Calculated properties

When interstitial B in 4H-SiC [P63mc] (4H polytype, charge +1, atom: B with 3 C at 1.74 Å and 6 Si at 2.21 to 2.27 Å, part of the defect) is calculated with r2SCAN ΔSCF (remark: such values missed their lab check, which had only other elements), the B 1s core-level binding energy shift relative to substitutional B on the Si site in charge state -1 is 1.59 eV, the B 1s BE shift due to initial-state effects, relative to the B-on-Si defect at q = -1 is 1.84 eV and the final-state contribution to the B 1s core-level shift relative to B on the Si site in charge state -1 is -0.25 eV.

When SiMe3(NHSiMe3) adsorbed on hydroxylated monoclinic ZrO2(-111), with 4.5 bridging OH per nm² (0.75 intact molecules per nm²) is calculated with r2SCAN+rVV10 (remark: a bond of the surface opens), the shortest bond from adsorbate N to surface Zr is 2.55 Å, the shortest N-H···O hydrogen bond length, from adsorbate H to acceptor O is 1.91 Å, the largest Δd(Si-N) on adsorption is 0.069 Å, the largest Δd(N-H) on adsorption is 0.031 Å and the largest Δd(Si-C) on adsorption is 0.011 Å.